When NbTaLu2O8 (#71) is calculated with MACE-MPA-0 (machine-learned potential) (remark: doubtful: the cell and its end members may not have kept one structure), the mixing energy relative to LuTaO4 and LuNbO4 in the Cmmm structure is -1.594 meV/atom.